[LAK on r²SCAN geometries] amorphous InGaZnO4, Zn atom (with a share of the trapped electrons; neighbours O at 2.02, 2.04 and 2.08 Å; nearest metal In at 2.63 Å; 2.39 Å from the defect) at interstitial H (charge -1; as a hydroxyl; nearest metals Ga at 2.2 Å, Zn at 2.4 Å, Ga at 2.4 Å, In at 2.9 Å and Ga at 3.0 Å) (remark: such values missed their lab check; a learned potential made the glass; metals trap two of the electrons, and in HSE06 such forms are almost never as stable as charge +1; includes a lasting rearrangement of the glass): ⁶⁷Zn quadrupole coupling constant (C_Q) = 48.3 MHz, electric-field-gradient (EFG) asymmetry η = 0.08